Calculated properties

adsorbed CH3C(CH2)NC(CH3)NC(CH2)CH2 on Cu(111) | rev-vdW-DF2 (remark: this method missed its lab check) | energy of formation from CH4(g), NH3(g) and H2(g): 8.62 eV
oxygen vacancy near the a-HfO2/a-Al2O3 interface, at a depth of 0.5 Å in amorphous HfO2 from interface 2, with 1 Al and 3 Hf nearest neighbors, E_F = E_VBM of a-HfO2, relative to molecular O2 | r2SCAN (remark: one site in one model; not converged with the cell's size; not checked against measurements) | ΔH_f (q = -2): 13.38 eV
O interstitial in amorphous InGaZnO4 (cooling rate 270 K/ps), at a site where it rests at charge 0 as a peroxide ion, with O bonded to Ga at 1.84 Å, Zn at 2.01 Å, and O bonded to In at 2.13 Å, Fermi level at the conduction band minimum, against ½O2 | r2SCAN (remark: a learned potential made the glass; not checked against measurements, and a related check on crystals missed; a single hole may be bound too weakly; one site in one model; a lower form of another sort isn't counted) | charged-state formation energy (q = -1): 0.30 eV
atomic O adsorbed on Ru(0001) precovered with 1.9 chd per nm², 1.59 nm² cell, chd: 1,3-cyclohexadiene | rev-vdW-DF2 (remark: this method missed its lab check on clean surfaces) | formation energy ΔE_f with respect to gaseous H2O and H2: -0.74 eV
H adatom on the Rh(111) surface with an initial I areal density of 3.0 nm⁻², periodic surface cell of 1.01 square nanometres | RPBE//rev-vdW-DF2 (remark: the same calculation in rev-vdW-DF2 missed its lab check on clean surfaces) | E_f [reference species: H2(g)]: -0.35 eV | change in adsorbate binding energy from the clean surface (positive = weakened, negative = strengthened): 0.03 eV
Pt(111) with adsorbed cyclo-CCHCHCHCHCH | r2SCAN+rVV10//rev-vdW-DF2 (remark: the same calculation in rev-vdW-DF2 missed its lab check) | formation energy ΔE_f with respect to gaseous CH4 and H2: 6.07 eV
CHCO adsorbed on Ir(211) | RPBE//rev-vdW-DF2 (remark: the same calculation in rev-vdW-DF2 missed its lab check) | energy of formation from CH4(g), H2O(g) and H2(g): 2.96 eV
CH3CH2C(O)CCHCHC adsorbed on Co(0001) | r2SCAN+rVV10//rev-vdW-DF2 (remark: the same calculation in rev-vdW-DF2 missed its lab check; its magnetic state may differ from rev-vdW-DF2's) | energy of formation from CH4(g), H2O(g) and H2(g): 7.80 eV
oxygen vacancy near the a-ZrO2/a-Al2O3 interface, at a depth of 1.7 Å in amorphous ZrO2 from interface 2, with 1 Al and 2 Zr nearest neighbors, E_F = E_VBM of a-ZrO2, relative to molecular O2 | HSE06 (remark: one site in one model; not checked against measurements) | ΔH_f (q = 0): 6.68 eV
SiH2Cl adsorbed on Sc/Si-terminated ScSi(010) (axes c < a < b) | RPBE//rev-vdW-DF2 (remark: the same calculation in rev-vdW-DF2 missed its lab check; some starts fell apart, so it may be short-lived) | energy of formation from SiH4(g), HCl(g) and H2(g): -1.57 eV
Al(CH3CH(CH2)CH3)3I adsorbed on Al-terminated γ-TiAl(110) | optB88-vdW//rev-vdW-DF2 (remark: the same calculation in rev-vdW-DF2 missed its lab check) | formation energy referenced to solid Al and gas-phase CH4, HI and H2: 4.73 eV
N(CH3)2 on the Al/Ni-terminated (110) surface of NiAl at an initial Cl coverage of 7.5 atoms nm⁻², periodic surface cell of 0.94 square nanometres | RPBE//rev-vdW-DF2 (remark: the same calculation in rev-vdW-DF2 missed its lab check on clean surfaces) | energy of formation from CH4(g), NH3(g) and H2(g): 3.28 eV | change in adsorbate binding energy from the clean surface (positive = weakened, negative = strengthened): 0.66 eV